crystal; system; method; remark; log10 of the zero-point-corrected forward rate per second (at 125 °C); log10 of the zero-point-corrected forward rate per second (at 400 °C)
SiO₂/Si₀.₇₅Ge₀.₂₅(110) interface with the Si₀.₇₅Ge₀.₂₅ strained to Si; Si dangling bond (backed by three Si, a centre of the Pb family) near the interface, 0.9 Å into the Si0.75Ge0.25 from interface 1, total charge 0, reaction: Si-H → bare Si + H on a nearby anion; r²SCAN + transition-state theory with a kT/h prefactor; "one path at one site in one model; the same calculation in HSE06 missed its lab check"; -12.8; -2.0